Computed values

Within HSE06 on r²SCAN+rVV10 geometries, a free-standing (001) film of 4 cation layers cut from polar orthorhombic (Pca21) ZrO2 (polar axis c, with 2 H2O taken up on each face per 27 Å² cell, faces named by its polarization as cut) (remark: not checked against measurements; the film left that phase as it relaxed, and what it became depends on the search; sensitive to the arrangement of H) is found to have a vacuum level difference between the polar faces (positive minus negative) of -0.02 eV. Within r²SCAN on r²SCAN+rVV10 geometries, Pmn21-HfO₂ (polar orthorhombic) as a freestanding (011) slab 5 cation layers thick (indexed on a 3.4 × 5.1 × 3.8 Å cell, 1×2 cell, with 1 × (O²⁻ added on the positive face and O²⁻ taken off on the negative face) per 87 Å² cell) (remark: not checked against measurements; it may have no barrier to the lower form; only metastable) is found to have a vacuum level difference between the polar faces (positive minus negative) of -0.54 eV. a free-standing (101) film of 8 cation layers cut from polar orthorhombic (Pca21) Hf0.5Zr0.5O2 (polar axis c, Hf and Zr in alternate planes, with 2 × (F⁻ added on the positive face and O replaced by F on the negative face) per 37 Å² cell) was studied in PBEsol on r²SCAN+rVV10 geometries (remark: not checked against measurements; it may have no barrier to the lower form; only metastable), where its vacuum level difference between the polar faces (positive minus negative) equals -1.08 eV.